Zn2Ge2AsP3 (C2, no. 5) was studied in HSE06 with spin-orbit coupling where it matters, at 300 K, where its HSE06 density-of-states hole mass mdh equals 0.43 mₑ.